{"formula": "perovskite strontium hafnium sulfide", "xc": "r2SCAN", "least direct gap in r2SCAN, from whose bands the model starts [eV]": 1.80}
{"formula": "orthorhombic SrY2Se4", "sg": "Pnma, no. 62", "xc": "r2SCAN", "least direct gap in r2SCAN, from whose bands the model starts [eV]": 1.81}